Simulation summary

r²SCAN+U predicts that Rb2NiAuO4 [Cm] has a rate of change of the band gap with pressure of -16.3 meV/GPa, a calculated band gap volume deformation potential of 0.38 eV, a calculated volume deformation potential of the minimum direct band gap of 0.32 eV, a volume scaling exponent of the magnetic moment of 0.11 and a bulk modulus under hydrostatic loading of 23.3 GPa.